Calculated properties

formula  symmetry  method  volume [Å³ per atom]
trigonal ThZnSi₂  P3̄m1, No. 164  r2SCAN meta-GGA  20.4
CaNi4Ga6  P-6m2  r2SCAN meta-GGA  14.7